{"formula": "orthorhombic Pca2₁ Hf₀.₅Zr₀.₅O₂", "case": "ε = +3% (biaxial), (011) film, Hf₁₆Zr₁₆O₆₄ SQS supercell, uniform P reversal along the tetragonal-mediated path", "xc": "r²SCAN+rVV10", "remark": "the tetragonal structure is distorted", "mean anion displacement relative to the cations [angstrom]": 0.497, "path-averaged dynamical charge of the anion [e]": -1.91}
{"formula": "B1 PbS", "case": "B-for-S substitution", "xc": "r²SCAN+rVV10 with HSE06 band edges", "remark": "a further charge may be stable; this method missed its lab check", "highest stable defect charge state [e]": 3, "minimum stable charge q_min [e]": -3}
{"formula": "monoclinic Ga₂O₃", "case": "defect pair of a Sn-for-Ga substitution and a Zn-for-Ga substitution, charge +1, spin 1/2, on the Ga site with 4 O at a mean 1.84 Å and the Ga site with 6 O at a mean 2.00 Å, about Cs symmetry, nucleus: Ga with 6 O at 1.92 to 2.08 Å, 2.05 Å from the atom with the most spin, mean of 2 alike", "xc": "r²SCAN on HSE06 geometries", "nuclear quadrupole coupling constant (NQCC) of gallium-69 [MHz]": 12.4, "spin density integrated over the atom's Voronoi cell [electrons]": -0.007}
{"formula": "wurtzite Al₀.₆₇Sc₀.₃₃N(0001) thin film sandwiched between VN(001) electrodes under short-circuit conditions", "case": "8 cation layers, ordered alloy whose minority cations form zigzag chains, rocksalt VN pseudomorphic to the film, single ferroelectric domain, abrupt junctions", "xc": "RPBE on r²SCAN+rVV10 geometries", "remark": "not checked against measurements; sensitive to spin", "out-of-plane internal field E_int in the film (positive if parallel to the polarization) [MV/cm]": -4.1}
{"formula": "Tb-doped polar orthorhombic HfO₂ (Pca2₁) with Tb on 6.25% of cation sites and charge-compensating vacancies on 1.56% of O sites", "case": "fully relaxed, one Hf₃₀Tb₂O₆₃ SQS, uniform shift-across (SA) switching path through Pbcm, O passing through the cation planes", "xc": "r²SCAN+rVV10", "remark": "4f levels left out", "volume per cation site at the transition state [Å3]": 32.83, "computed energy band gap (at the transition state) [eV]": 3.79}
{"formula": "Q³ α-cristobalite SiO₂(101) surface (4.9 SiOH nm⁻²)", "case": "band of the rock of CH3 bonded to Si (mixed with the antisymmetric Si-C stretch of CH3 bonded to Si; the 2nd highest in wavenumber of 3 such; 2 modes per cell) at the reacting site before the step O-SiMe3* + [AlMe2(OiPr)]2 → O-Al2Me3(OiPr)2* + SiMe4 (earlier: SiMe3(NMe2) binds at O-H and loses NMe2 as HNMe2), computational cell 1.6 nm² in area", "xc": "PBEsol", "remark": "such values missed their lab check in r2SCAN+rVV10", "intensity-weighted band center in the harmonic approximation [1/cm]": 740}
{"formula": "an adlayer of BH on Ir(100)", "case": "1.19 nm² cell", "xc": "RPBE//rev-vdW-DF2", "average formation energy per adsorbate with respect to BH₃ and H₂ gases, 0.8 adsorbates/nm² [eV]": -2.34, "average formation energy per adsorbate with respect to BH₃ and H₂ gases, 2.5 adsorbates/nm² [eV]": -2.35, "average formation energy per adsorbate with respect to BH₃ and H₂ gases, 5.0 adsorbates/nm² [eV]": -2.35, "average formation energy per adsorbate with respect to BH₃ and H₂ gases, 7.6 adsorbates/nm² [eV]": -2.26, "average formation energy per adsorbate with respect to BH₃ and H₂ gases, 10.1 adsorbates/nm² [eV]": -2.09, "average formation energy per adsorbate with respect to BH₃ and H₂ gases, 13.4 adsorbates/nm² [eV]": -1.94}
{"formula": "SiCl₂OC(CH₃)(CHC(CH₃)(O))(a) → SiClOC(CH₃)(CHC(CH₃)(O))(a) + Cl(a) on CoSi₂ (110) with Co/Si termination", "xc": "rev-vdW-DF2", "remark": "not checked against measurements", "reaction energy for separately adsorbed reactants and products [eV]": -0.03}
{"formula": "SiF₃-NHBH₂ in water", "case": "prior to attack on the bond marked by the dash", "xc": "B3LYP-D4/C-PCM", "internuclear distance of the scissile Si–N bond to the leaving group [angstrom]": 1.688}
{"formula": "Cu in place of Si at the B20 CoSi(001) ∥ O-terminated α-quartz SiO₂(0001) coincidence interface", "case": "solute occupying an Si site 1.7 Å from the interface plane, one per 1.54 nm², surface cells matched 8:7, rotated by 0°, SiO₂ strained 2.9% and 1.8%", "xc": "r²SCAN", "remark": "not checked against measurements; an idealized interface, with no sites tried inside the SiO2; the partner has distorted; r2SCAN probably overstates its magnetism; the host has moments that may be an artifact; the interface was relaxed in a higher electronic state", "bulk-to-segregation-site energy difference for the solute, substitutional in bulk CoSi as reference (negative = exothermic segregation) [eV]": -0.96}
{"formula": "Lu-doped polar orthorhombic HfO₂ (Pca2₁) with Lu on 6.25% of cation sites and charge-compensating vacancies on 1.56% of O sites", "case": "(111) thin film, in-plane biaxial strain 0%, one Hf₃₀Lu₂O₆₃ quasirandom supercell, homogeneous ferroelectric switching along the polar/spacer layer-exchange path", "xc": "r²SCAN+rVV10", "remark": "this method missed its lab check; real films switch at far lower fields", "Ec (intrinsic, max. path slope, forward) [MV/cm]": 15.2, "intrinsic switching field from the maximum slope of the energy path, backward [MV/cm]": 13.4}
{"formula": "hafnium oxide HfO₂", "case": "primary knock-on oxygen atom, baddeleyite, monoclinic, a < b < c, β = 99°, PKA with 4 Hf nearest bonded neighbours, 192 atoms, 0 K, PKA [-0.2 -0.29 -1], angle to a bonded-neighbour direction 33°, impact parameter 0.9 Å relative to the O atom 2.5 Å ahead, ER = 42.8 eV, single trajectory", "xc": "r²SCAN molecular dynamics", "excess potential energy over the defect-free crystal at t = 2.48 fs [eV]": 2.61, "excess potential energy over the defect-free crystal at t = 3.98 fs [eV]": 7.84, "excess potential energy over the defect-free crystal at t = 5.54 fs [eV]": 15.78, "excess potential energy over the defect-free crystal at t = 8.54 fs [eV]": 17.67, "excess potential energy over the defect-free crystal at t = 12.63 fs [eV]": 14.24, "excess potential energy over the defect-free crystal at t = 18.89 fs [eV]": 19.36}
{"formula": "a-GaZnO (Ga:Zn = 1:2)", "case": "O atom (neighbours Zn at 1.90 Å (which has 4 O), Zn at 1.96 Å (4 O), Zn at 2.03 Å (3 O), Zn at 2.20 Å (4 O); 2.67 Å from the defect) at an O vacancy with one H 2.8 Å away (charge -1; as H on metal; the missing O was bonded to 3 Ga; the metals nearest to the vacant site are Ga at 1.5 Å, Ga at 1.6 Å, Ga at 2.5 Å, Zn at 3.3 Å and Zn at 3.7 Å)", "xc": "r²SCAN ΔSCF", "remark": "not checked against measurements; a learned potential made the glass; metals trap two of the electrons, and in HSE06 such forms are almost never as stable as charge +1; without the cell's charged background, about 0.2 eV higher per unit of positive charge", "O 1s core-level shift (CLS) from the mean O binding energy in the pristine film [eV]": -0.49}
{"formula": "amorphous 2:3:1 indium-gallium-zinc oxide", "case": "Ga atom (bonded to 4 O; 3.14 Å from the defect) at an O vacancy holding two H (charge 0; as two H on metals; the missing O was bonded to 1 In and 2 Ga; nearest metals Ga at 1.8 Å, In at 2.2 Å, Ga at 2.4 Å, Ga at 3.4 Å and Ga at 3.8 Å)", "xc": "HSE06 on r²SCAN geometries", "remark": "such values missed their lab check; a learned potential made the glass", "⁷¹Ga NMR quadrupolar coupling parameter C_Q [MHz]": 9.3}
{"formula": "hexagonal SiC (4H, P6₃mc) with 1.3×10²¹ Se atoms/cm³ occupying 2.78% of the C positions", "case": "dopants neutral and periodically repeated, site with 4 Si nearest neighbours (hexagonal), cell held at the undoped r2SCAN lattice, Wyckoff site symmetry m, SOC off", "xc": "LAK on r²SCAN geometries", "remark": "not checked against measurements; another form is close in energy, and other methods may prefer it; one dopant per cell can't show mixed charge states", "ratio of free-carrier concentration in the host bands to dopant concentration": 0.00}
{"formula": "C substituting for Si at the metastable form of the coincidence interface of Si-terminated NiSi2(111) with N-terminated TiN(111)", "case": "one solute atom per 0.88 nm², matched at 7:12 surface cells, rotated by 10.9°, TiN strained by -2.8% and -2.8%", "xc": "r²SCAN", "remark": "not checked against measurements; an idealized interface, with no sites tried inside the TiN; the clean interface may be only metastable; the conductor would break within itself first; the fracture surfaces are metastable", "free-surface segregation energy from its most stable form, off the lattice sites beside an empty Si site, in bulk NiSi2 (negative if bound) (solute on the NiSi2 fracture surface) [eV]": -1.60}